First-principles data

Calculations on Li2Se3Sn in P-31m with DD-r²SCANH with spin-orbit coupling yield a calculated energy band gap of 1.45 eV.

With TASK, we obtain for CMgN2 in C2/m a calculated energy band gap of 5.59 eV.